Computed values

Crystal, System, Functional, Remark, Result
one Y atom on free-standing monolayer 1H-MoTe2 with one Mo vacancy, where it lands, r²SCAN+rVV10, this method missed its lab check, atom-to-midplane distance of the sheet 3.32 Å
one N atom on free-standing monolayer h-BN with a four-atom hole (one N and its three neighbours) whose 6 rim atoms are replaced by O, at a site where it displaces an atom of the sheet, r²SCAN+rVV10, bonds of the sheet break open, distance to the membrane center plane 0.31 Å; in-plane distance from the defect centre 2.60 Å; nearest-neighbor distance from guest N to sheet O 1.31 Å; nearest-neighbor distance from guest N to sheet B 1.47 Å
"one Ca atom on free-standing nanoporous graphene with a F-terminated one-ring pore (6 C atoms removed, 6 rim atoms each bonded to one F)", at the transition state for passing through, r²SCAN+rVV10, -, atom-to-midplane distance of the sheet 0.94 Å; Bader partial charge of calcium 1.69 e; nearest-neighbor Ca–F distance 2.12 Å; E_def(sheet) 1.51 eV
one Cl atom on free-standing graphene with a single C vacancy whose 3 rim atoms are replaced by N, at the transition state for passing through, r²SCAN+rVV10, bonds of the sheet break open, "distance to the membrane center plane 0.76 Å; AIM atomic charge q(Cl) 0.34 e; atomic magnetic moment of Cl, integrated over the PAW sphere 0.00 Bohr magnetons; nearest-neighbor distance from guest Cl to sheet C 1.67 Å; nearest-neighbor distance from guest Cl to sheet N 1.67 Å; displacement of the most displaced sheet atom 1.37 Å"
"one Cd atom on free-standing monolayer 1T-PtS2 with two S vacancies, one in each face and as close as they can be", at its deepest site, r²SCAN+rVV10, -, atom-to-midplane distance of the sheet 1.73 Å; Bader partial charge of cadmium 0.77 e; Hirshfeld magnetic moment of Cd 0.00 Bohr magnetons; total magnetisation 0.0 Bohr magnetons; nearest-neighbor Cd–Pt distance 2.62 Å; nearest-neighbor Cd–S distance 2.62 Å
"isolated Ga atom on substrate-free 1H-MoTe₂ single layer with a through-thickness Te divacancy, one Te atom missing from each face at the same lateral site", where it lands, r²SCAN+rVV10, this method missed its lab check, atom-to-midplane distance of the sheet 2.59 Å
one K atom on free-standing monolayer 1H-MoS₂ with O substituting both S atoms of one column, at the transition state for passing through, r²SCAN+rVV10, -, atom-to-midplane distance of the sheet 0.00 Å; Bader partial charge of potassium 0.67 e; Hirshfeld magnetic moment of K 0.04 Bohr magnetons; total magnetisation 1 Bohr magnetons; nearest-neighbor K–O distance 2.26 Å; nearest-neighbor K–Mo distance 2.31 Å
"single Sr atom on S-deficient freestanding monolayer 1T-PtS₂, with a closest pair of S atoms removed from the top and bottom surfaces", where it lands, r²SCAN+rVV10, this method missed its lab check, atom-to-midplane distance of the sheet 2.26 Å
"Ta adatom on free-standing single-layer 1H-MoS₂ under 2% biaxial tensile strain, with one S vacancy in the top face and one in the bottom face as close as possible", at the transition state for passing through, r²SCAN+rVV10, -, atom-to-midplane distance of the sheet 0.55 Å; Bader partial charge of tantalum 0.86 e; Hirshfeld magnetic moment of Ta 0.29 Bohr magnetons; total magnetisation 1 Bohr magnetons; nearest-neighbor Ta–Mo distance 2.47 Å; nearest-neighbor Ta–S distance 2.57 Å
one H atom on free-standing graphene with a divacancy rebuilt as three pentagons and three heptagons, at the transition state for passing through, r²SCAN+rVV10, bonds of the sheet break open, "distance to the membrane center plane 0.00 Å; AIM atomic charge q(H) -0.07 e; atomic magnetic moment of H, integrated over the PAW sphere 0.00 Bohr magnetons; nearest-neighbor distance from guest H to sheet C 1.16 Å; displacement of the most displaced sheet atom 0.41 Å; sheet distortion energy ΔE_dist 2.20 eV"
one Nb atom on free-standing graphene with a divacancy whose 4 rim atoms are replaced by N and O in turn, at its deepest site, r²SCAN+rVV10, -, atom-to-midplane distance of the sheet 0.18 Å; Bader partial charge of niobium 1.96 e; Hirshfeld magnetic moment of Nb 0.89 Bohr magnetons; total magnetisation 1 Bohr magnetons; nearest-neighbor Nb–O distance 1.96 Å; nearest-neighbor Nb–N distance 2.07 Å